rock-salt rubidium fluoride in #225 by DFT-HSE06 => computed lowest direct bandgap 7.62 eV, theoretical density 3.77 g cm⁻³, energy relative to the most stable decomposition products -565 meV atom⁻¹; vs observed: band gap 10.4 eV, density 3.843 g/cm³ (rock salt, polycrystal)
LiAuCl2 in #194 by r²SCAN+D4 => computed band-gap energy 3.1 eV
lead difluoride in #189 by r²SCANh => net magnetization 0.0 μ_B/atom
Ba2ScNbO6 in #164 by DFT-HSE06 => computed band-gap energy 4.2 eV